Computed values

compound; theory; remark; energy of substitutional P relative to the lowest-energy P configuration there [eV]; energy of the P–vacancy complex on Cu sites above the most stable P configuration there [eV]; energy of interstitial or interstitialcy P above the most favourable P configuration there [eV]
volume diffusion of P in fcc Cu; GGA-PBEsol; the same calculation in r2SCAN missed its lab check; 0.00; 1.01; 2.41